Calculated properties

With HSE06, we obtain for a neutral vacant gallium site (site 5 of 8) in a sheet of ordered GaTe0.5Se0.25S0.25 (simulation box of 32 atoms) (remark: doubtful) an ionization energy of 5.69 eV.
With rMS-RPBEl, we obtain for ordered In0.5Ga0.5AlO3(100) in C2/c (8.0 Å thick film) an ionization energy of 7.17 eV.
With SCAN+rVV10, we obtain for BeS2Zn(100) in Pna21 (9.3 Å thick film) an ionization energy of 6.49 eV.
Calculations on the (100) surface of Hf2N2Se in Immm (3.6 Å film) with HLE16 yield an ionization energy of 6.20 eV.
With PBEsol, we obtain for ordered Mg0.4Zn0.6Se(100) in I-4m2 (8.1 Å thick film) an ionization energy of 5.94 eV.
With HSE06, we obtain for Se4Ta2Ti(110) in C2/m (13.1 Å thick film) an ionization energy of 4.60 eV.
With PBEsol, we obtain for Cs5CuSb2(11-20) in R-3m (9.5 Å thick film) an ionization energy of 2.19 eV.
Calculations on the (11-20) surface of Na4AgI5 in R-3m (8.9 Å film) with HSE06 yield an ionization energy of 6.09 eV.